Calculated properties

Task: estimate the HSE06 result for Fr4Ag3AuS4 (space group C2/m) (remark: doubtful: it includes the strain energy of another functional's geometry).
Answer: E_mix (ref. FrAgS and FrAuS, both Cmcm) -0.844 meV per atom